* Sr2ZrSnO6 (space group No. 123): r2SCAN meta-GGA theoretical electronic band gap 3.1 eV